DFT results

amorphous InGaZnO4 with 6.9 OH per nm², surface Ga atom (bonded to 4 O, and to O of the adsorbate; 2.3 Å below the adsorbate-free surface's top heavy atom) beside the adsorbed product of the step O-GaEt2* + H2O → O-GaEt(OH)* + C2H6 (earlier: GaEt3 binds at O-H and loses Et as C2H6), coverage 0.86 per nm² by r2SCAN ΔSCF on r2SCAN+rVV10 geometries (remark: its lab check passed, but had no case like this; one small patch, and a learned potential made the glass; the surface is metastable, as it has a lower form; the product may have lower forms) → Ga 2p3/2 core-level shift with respect to the substrate line 0.22 eV, initial-state Ga 2p3/2 chemical shift referenced to the substrate signal -0.02 eV, Ga 2p3/2 core-level shift from the substrate line (final-state part only) 0.24 eV
surface dissociation step CH3CH2CH2* + * → CH3CHCH2* + H* on Al/Ru-terminated RuAl(110) by rev-vdW-DF2 (remark: this method missed its lab check) → activation barrier relative to the adsorbed reactant 0.08 eV
HfZrO4 (Pc), Mg on Hf's site next to Si on Hf's site, polar orthorhombic phase, Hf and Zr in alternate (001) planes, charge -1, spin 1/2, about C1 symmetry, nucleus: Hf with 7 O at 2.04 to 2.20 Å, 2.04 Å from the atom with the most spin by HSE06 (remark: this charge is never the stable one; the isotropic part lacks core polarization) → ¹⁷⁷Hf Fermi contact hyperfine interaction -26.3 MHz, ¹⁷⁷Hf anisotropic hyperfine parameter b (A∥ = a + 2b) 0.55 MHz
beta-silicon nitride, Si(N)-Hf(Si) associate, ground-state structure at each charge state q by HSE06 (remark: the pair may not be bound; not checked against measurements) → E(0/-) - E_VBM 3.37 eV, pressure coefficient of the (0/-1) transition level relative to the valence band maximum 0 meV/GPa, pressure coefficient of EC − ε(0/-1) 14 meV/GPa
monoclinic (P21/c) ZrO2 with C on 1.56% of the anion sites and compensating vacancies on 1.56% of the O sites, stress-free, Zr32CO62 cell by r2SCAN+rVV10 (remark: not checked against measurements) → tr(ε∞)/3 5.00
bare hex-La2O3(0001), ordered monolayer of the carboxylic acid C5H10O2 (R-COOH → RCOO* + H*, R = butyl, H* on a surface anion), 4.99 molecules/nm², 2 per cell by optB88-vdW on rev-vdW-DF2 geometries (remark: this kind of calculation missed its lab check; such changes were mostly too negative; includes a rearrangement of the surface) → coating-induced work function change Δφ from the vacuum level shift under flat-band conditions -0.37 eV
4H-silicon carbide, O(i)-Si(C) associate, ground-state structure at each charge state q by HSE06 (remark: not checked against measurements) → minimum eigenvalue of the elastic dipole tensor P(q = -2), electron chemical potential at the VBM (positive for a defect that expands the host) 29.7 eV, middle principal elastic dipole moment at charge -2, Fermi level at VBM (sign convention: positive expands the crystal) 30.4 eV, largest eigenvalue of the defect force-dipole tensor at charge -2, with the Fermi level at the valence band edge (positive when the defect expands the lattice) 45.1 eV
TiO2 (amorphous), one triplet O2 molecule, bottleneck geometry for a single cell: centre to nearest atom of the empty glass 1.75 Å, shortest guest–glass separation O···O 2.00 Å by PBE0-D3(BJ) on r2SCAN+rVV10 geometries (remark: not checked against measurements; a learned potential made the glass; bonds of the glass change; the search can miss sites where the gas takes an electron or reacts; what the saddle joins is unconfirmed; the gas is partly an ion, which semilocal DFT favours; some of the gas's spin passes to the glass; a lower path may be missing; the top is approximate, as no saddle converged) → overall permeation barrier along the optimal minimum-energy path (MEP) through the glass, referenced to the isolated gas species 3.92 eV, energy barrier for diffusion along the easiest path through the glass (highest point minus lowest-energy site) 2.66 eV
As vacancy–H complex in the interface region of Al2O3 on the In-terminated (001) surface of InAs, d = 2.0 Å into InAs, measured from interface 1 (Al2O3 on the upper, cation-terminated (001) face of InAs) by HISS (remark: one site in one model; shallow levels aren't counted; includes a wider rearrangement of the stack; its depth differs with its charge) → stable charge state q for EF anywhere in the InAs band gap 2 e
interstitial H near the interface of orthorhombic Hf0.5Zr0.5O2(100) on amorphous Al2O3, 1.4 Å into the orthorhombic Hf0.5Zr0.5O2 from interface 1, bonded to 1 O + 1 Zr at charge +1, bonded to 2 Hf + 1 Zr at charge -2 by HSE06 (remark: one site in one model; a metastable level; the H stays a proton, with its electrons on the stack's own atoms; this method missed its lab check) → thermodynamic transition level ε(0/-1) relative to the valence band maximum of amorphous Al2O3 2.42 eV, thermodynamic transition level (0/-1), energy below the conduction band minimum of amorphous Al2O3 3.02 eV
uncovered (111) face of copper, surface Cu atom (bonded to 9 Cu, and to Cl of the adsorbate; level with the adsorbate-free surface's top heavy atom; one of 3 alike) beside reacted WO2Cl2 (split into ClO2W (on Cu) and Cl (on Cu)), adsorbed at a surface density of 1.14 × 10¹⁴ per cm² by RPBE ΔSCF on r2SCAN+rVV10 geometries (remark: its lab check passed, but had no case like this; other products may be lower) → Cu 2p3/2 binding energy (referenced to the Fermi level, calibrated to one measured line) 932.60 eV, Cu 2p3/2 core-level shift with respect to the substrate line -0.21 eV
bare, unpassivated (001) surface of the monoclinic polymorph of HfO2, Cl atom (bonded to Si; Cl-Si 2.16 Å) of intact adsorbed Si2Cl6, adsorbed at a surface density of 0.95 × 10¹⁴ per cm² by r2SCAN+rVV10 (remark: the surface is metastable, as it has a lower form; at best metastable, as a reacted form is lower) → height above the topmost non-hydrogen atom of the adsorbate-free surface 2.9 Å
Si(100)-(2×1), with one OH and one H on each dimer, and every OH on the same side of the row, band of the symmetric Hf-O stretch of O bonded to Hf and Si (mixed with the Si-O stretch of O bonded to Hf and Si; one mode per cell) at the reacting site after the step O-H* + O-HfCl3* → (O)2HfCl2* + HCl (earlier: HfCl4 binds at O-H and loses Cl as HCl), 1.2 nm² cell by PBEsol (remark: the product may have lower forms) → avg. bond length (stretching bonds) 1.921 Å
reaction of OH⁻ with the SiGe oxide model cluster Ge(OH)3-OSiH3 in water that breaks the Ge–O bond, microsolvated with 1 extra H2O, 1 mol·L⁻¹ etchant, associative (via adduct) by PBE0-D3(BJ)/SMD//B3LYP-D4 (remark: this method missed its lab check; with so few waters the barrier may be far off) → Gibbs free energy of activation ΔG‡ at 25 °C for the greatest climb from the reactants or any previously reached minimum 32.4 kJ mol⁻¹, per-bond log10 TST rate (rate in s⁻¹) for 1 M etchant at T = 25 °C 7.1
polar orthorhombic (Pca21) Hf0.75Zr0.25O2 with Si on 6.25% of the cation sites, zero stress, one Hf23Zr7Si2O64 SQS supercell, coherent switching path through the t-phase by r2SCAN+rVV10 (remark: this method missed its lab check; the path passes a structure below both polar states; the tetragonal structure is distorted; real films switch at far lower fields) → intrinsic switching field from the maximum slope of the energy path, forward 35.7 MV/cm, intrinsic Ec from the steepest slope of the path (backward) 10.3 MV/cm
a-InGaZnO (In:Ga:Zn = 2:1:1), O atom (bonded to 1 In and 2 Ga at 1.88 to 2.21 Å), defect-free, melt-quenched sample 8 by r²SCAN (remark: such values missed their lab check; a learned potential made the glass) → ¹⁷O quadrupole coupling constant (C_Q) 5.37 MHz, EFG asymmetry parameter η 0.32
cubic calcium fluoride, Er(Ca) defect by DD-RSH-CAM (remark: a lower state may be missing; a further charge may be stable; this method missed its lab check) → highest stable charge state 1 e, lower end of the stable charge-state range -1 e
cubic gallium(III) arsenide, Nb(Ga) defect, spin magnetic moments of 1 and 2 μB in charge states +1 and 0, respectively by HISS → configuration-coordinate difference ΔQ between the q = +1 and q = 0 equilibrium geometries 1.41 amu^½ Å, maximum atomic displacement between charge states +1 and 0 0.05 Å
zinc-blende ZnS (F-43m), H(i)-H(i) associate, charge 0, D2d symmetry, local vibrational mode: the 2nd highest of 4, mainly a rattling of the whole H2 molecule, 2-fold degenerate by r²SCAN → isotope shift of the harmonic frequency on replacing both H atoms of the defect with D -217.1 cm⁻¹, harmonic frequency ratio r = ω(H,H)/ω(D,D) for the doubly deuterated defect 1.396
α-In2Se3-type Al2S2Se monolayer ordered S-Al-S-Al-Se upward, relaxed from a polar starting structure with the fourfold-coordinated metal at the bottom and the sixfold-coordinated one on top by LDA (remark: not checked against measurements) → valence band maximum with respect to the top-surface vacuum level -6.361 eV, CBM energy referenced to the top-surface vacuum level -5.419 eV
SiF3N(CH3)2 surface species on a Mo5Si3(110) slab with silicon termination by r2SCAN+rVV10//rev-vdW-DF2 (remark: the same calculation in rev-vdW-DF2 missed its lab check on binding energies) → adsorption free energy in the harmonic approximation at 200 °C and 10 Pa 0.72 eV, adsorption free energy in the harmonic approximation at 300 °C and 10 Pa 0.97 eV, adsorption free energy in the harmonic approximation at 400 °C and 10 Pa 1.21 eV
an extra Fe atom in hydrogenated amorphous silicon carbonitride (SiCN:H) with 39% H, charge -1, Fermi level at mid-gap, mean over cells' lowest sites by DD-PBE0 on r2SCAN geometries (remark: not checked against measurements; the glass is a bond-switching model) → formation energy with μ_Fe set to the energy of an isolated Fe atom -0.77 eV
reaction SiHCl3* → SiHCl2* + Cl* on Si-terminated MnP-type RhSi(011) (axes b < a < c) precovered with 3.8 PF3 per nm², periodic surface cell of 1.58 square nanometres by RPBE//rev-vdW-DF2 (remark: the reactant is unbound in this method, so this means little) → activation barrier relative to the adsorbed reactant 2.19 eV
zinc-blende gallium(III) phosphide (F-43m), H(i)-V(Ga) associate, charge -1, spin 1/2, about Cs symmetry, nucleus: P with 3 Ga at 2.32 to 2.34 Å, 3.67 Å from the atom with the most spin, mean of 2 alike by r2SCAN on HSE06 geometries → local spin population from Voronoi analysis 0.058 electrons
the gas-phase oxidative addition Rh(hfac)(CO)2 + Si2H6 → Rh(SiH3)2(hfac)(CO)2, hfac: hexafluoroacetylacetonate by PBE0-D3(BJ)//ωB97X-D3(BJ) (remark: the same calculation in ωB97M-V missed its lab check on transition metals' reaction enthalpies) → enthalpy change of the reaction at 298 K -40.8 kJ mol⁻¹
Ni2Al3 (P-3m1), Br(i) defect, minimum-energy configuration, Br uptake from Br2 gas by r2SCAN+rVV10 on rescaled r2SCAN geometries (remark: not checked against measurements; the lowest interstitial has a host atom off its site, which may take a high barrier to reach) → solution energy E_sol excluding zero-point energy 3.17 eV, solution energy E_sol with r²SCAN ZPE 3.19 eV
Rh(hfac)(ads) + H(ads) → Rh(ads) + Hhfac(ads) on Rh(100), Hhfac: hexafluoroacetylacetone (enol), hfac: hexafluoroacetylacetonate by rev-vdW-DF2 (remark: this method puts whole depositions too far uphill; a bond is so stretched that an adsorbate may be little more than its pieces) → ΔE_rxn (species adsorbed separately) -0.07 eV
aluminum (Al) (Fm-3m), Cu solute atom at the (111) surface, close-packed B step (triangular riser) of the non-reconstructed (332) vicinal face, 13.1 Å terrace width, Cu line density 1 per 8.5 Å of step, reference state: Cu dopant in a topmost-layer Al site midway across the terrace by RPBE on rescaled PBEsol geometries (remark: not checked against measurements) → E_site (solute replacing Al at the step edge) -0.18 eV, E_site (solute replacing top-layer Al at the step foot) 0.10 eV, energy of the adatom site at the step, with the extra Al atom at its bulk chemical potential 0.03 eV, site energy as a terrace adatom (extra Al atom referenced to the bulk) 0.80 eV
O/c-TaN(100) (cubic phase) with 5.2 O atoms nm⁻² adsorbed on the originally clean surface, removal of one surface atom as TaO2(g), in-plane supercell area: 0.77 nm2 by rev-vdW-DF2//r2SCAN+rVV10 (remark: not checked against measurements; a rebuilt layer, which a real surface needn't reach; an upper bound; r2SCAN+rVV10's magnetism here may be an artefact; the starting surface has a lower form) → removal energy of the most easily removed site found, with surface species providing any ligands 8.75 eV
a-InGaZnO (In:Ga:Zn = 1:4:1), Ga atom (bonded to 4 O at 1.85 to 1.88 Å), defect-free, melt-quenched sample 6 by r²SCAN (remark: such values missed their lab check; a learned potential made the glass) → C_Q(⁷¹Ga) 16.4 MHz, EFG asymmetry parameter η 0.78
a-InGaZnO (In:Ga:Zn = 1:3:6), Zn atom (bonded to 4 O and 1 H; to 5 O without the defect; 1.91 Å from the defect) at interstitial H (charge -1; as H on metal; nearest metals Zn at 1.7 Å, Zn at 1.9 Å, Zn at 2.0 Å, Zn at 3.1 Å and Zn at 3.4 Å) by r²SCAN (remark: such values missed their lab check; a learned potential made the glass; usually not the lowest form at this charge; includes a lasting rearrangement of the glass) → ⁶⁷Zn quadrupole coupling constant (C_Q) -23.2 MHz, EFG asymmetry parameter η 0.84
MoP (P-6m2), W on Mo's site by optB86b-vdW on r2SCAN geometries (remark: not checked against measurements) → W impurity formation energy, referenced to bulk W and bulk Mo 0.50 eV